We ran r²SCAN+rVV10 on AgMgGaTe3 (Cm) and found that its calculated minimum vertical gap between the valence and conduction bands is 0.63 eV and its calculated band gap in the presence of spin-orbit coupling is 0.55 eV.
When Ca2ZrTiGe2O10 (P-1) is calculated with DFT-r2SCAN, the calculated minimum vertical gap between the valence and conduction bands is 3.74 eV.
When Ba(BrO3)2·H2O (C2/c) is calculated with DFT-r2SCAN, the calculated minimum vertical gap between the valence and conduction bands is 4.91 eV.
When Sr7CaPd2O12 (R32) is calculated with DFT-r2SCAN, the calculated minimum vertical gap between the valence and conduction bands is 2.11 eV.
When Ca3Ta2O8 (C2/c) is calculated with DFT-r2SCAN, the calculated minimum vertical gap between the valence and conduction bands is 4.75 eV and the calculated band gap in the presence of spin-orbit coupling is 4.68 eV.
We ran r²SCAN+rVV10 on Ba4SbAsO (I4mm) and found that its calculated minimum vertical gap between the valence and conduction bands is 0.92 eV and its calculated band gap in the presence of spin-orbit coupling is 0.78 eV.
When pyrochlore Er2Ti2O7 is calculated with DFT-r2SCAN (remark: 4f levels left out), the calculated minimum vertical gap between the valence and conduction bands is 3.27 eV.
We ran r²SCAN+rVV10 on Tl6HgBr8 (R-3) and found that its calculated minimum vertical gap between the valence and conduction bands is 2.25 eV and its calculated band gap in the presence of spin-orbit coupling is 2.01 eV.